DFT results

InAl2P3 (010) surface (space group Cc), film 5.9 angstroms in thickness by HISS → electron affinity 4.58 eV
ordered In0.375Ga0.25Al0.375As (space group Cm), Zn dopant on a Ga site (site 1 of 2), 1 out of 6 by DFT-HSE06 → substitution energy 1.06 eV
Mn7Fe (space group Fm-3m), Co dopant on a Mn site (next to 12 Mn), 1 out of 28 by DFT-PBEsol → lattice constant a 6.910 Å, mean distance from the doped site to its 12 nearest neighbours 2.436 Å, change in volume per atom -0.365 %
InSbSnS (space group R3m) by PET-MAD-S 1.6 (machine-learned potential) → formation energy -0.23 eV per atom
Ga6AlCN6 (space group C2221), far pair by DFT-r2SCAN → shortest distance between the two C atoms 5.635 Å
Fe2RhAu (space group P4/mmm), Ag dopant on an Au site, 1 out of 8 by DFT-r2SCAN → density of states within about 0.4 eV of the Fermi level 0.635 states/eV per atom, spin polarisation near the Fermi level -61.69 %, net spin moment of the cell 58.01 μB, largest spin moment on one atom 3.281 μB
VMo2NbS8 (space group Cm), neutral vanadium antisite on the Mo site (site 1 of 2), periodic cell with 24 atoms by DFT-PBEsol → density of states within about 0.4 eV of the Fermi level 0.610 states/eV per atom, spin polarisation near the Fermi level -3.23 %, net spin moment of the cell 1.236 μB, largest spin moment on one atom 0.475 μB
MgSeO4 (space group Pnma), Au substituting for Mg, 1 in 8 by r²SCAN+D3(BJ)-ATM → net spin moment of the cell 1 μB, largest spin moment on one atom 0.567 μB
NaBeSb (11-20) surface (space group P6_3/mmc), film 6.2 angstroms in thickness by DFT-HSE06 → electron affinity 3.32 eV
NbMo8 (space group I4/mmm) by DFT-PBEsol → density of states within about 0.2 eV of the Fermi level 0.537 states/eV per atom, shear modulus (Hill average) 123.4 GPa, Young's modulus (Hill average) 321.2 GPa, elastic constant C11 484.1 GPa, elastic constant C12 165.6 GPa, elastic constant C13 160.6 GPa
BaMgIn3, (100) slab, t ≈ 7 Å, outermost In atoms replaced with Ga by DFT-PBEsol → work function 3.25 eV
VCr2CoRh4 (space group I4/mmm) by DFT-PBEsol (remark: doubtful) → density 10.35 g/cm³, mean distance to the nearest neighbour 2.593 Å, lattice constant a 5.281 Å, lattice constant c 7.197 Å, mean distance from Rh to its 12 nearest neighbours 2.609 Å, mean distance from Co to its 12 nearest neighbours 2.609 Å
Ag4CuIn3 (space group P3m1), neutral Cu-site vacancy, 32 atoms per supercell, pure elements as reference by DFT-r2SCAN (remark: doubtful: the cells may differ in a second way, such as a distortion that only some of them made, so their differences needn't come from the stated change) → formation energy 0.05 eV
FrSrF3 (space group Pm-3m), neutral Sr-site vacancy, periodic cell with 35 atoms by DFT-r2SCAN → calculated widest gap near the Fermi level 6.753 eV, calculated gap between filled and empty levels 0.000 eV
Zr3CAs (space group Cmcm) by r²SCAN+rVV10 → formation energy -1.15 eV per atom
WC-type niobium mononitride, Mo dopant on a Nb site, x_Mo = 25% by rev-vdW-DF2 → density of states within about 0.4 eV of the Fermi level 0.273 states/eV per atom
ZnWN2 (space group P6_3mc), Si dopant on a N site (6-fold site), x_Si = 25% by DFT-r2SCAN → density of states within about 0.4 eV of the Fermi level 0.320 states/eV per atom
HgGaAlS3Se (space group P1), In dopant on a Hg site, 1 out of 5 by DFT-HSE06 → calculated widest gap near the Fermi level 2.293 eV, calculated gap between filled and empty levels 0.000 eV
Be12Au (space group I4/mmm), Cd dopant on an Au site, 1 out of 4 by r²SCAN-L → density of states within about 0.4 eV of the Fermi level 0.255 states/eV per atom
1T-VSe2 (space group P-3m1), Te substituting for Se, 1 in 18 by rVV10 → density of states within about 0.4 eV of the Fermi level 0.708 states/eV per atom, spin polarisation near the Fermi level 10.47 %, net spin moment of the cell 3.322 μB, largest spin moment on one atom 0.944 μB
monoclinic Y2O3 (space group C2/m), H substituting for O (site 5 of 5), 1 in 18 by DFT-r2SCAN → substitution energy 6.31 eV
ZrTa2N4 (space group Cmcm) by r²SCAN+D3(BJ) → formation energy -1.50 eV per atom
Sr3Al2Ge4 (space group C2/m), Zn substituting for Al, 1 in 6 by optB88-vdW (remark: doubtful: it includes the strain energy of another functional's geometry) → substitution energy 0.29 eV
ordered TiIrSi0.5Ge0.5 (space group P-6m2) by DFT-PBEsol → volume 14.4 Å³ per atom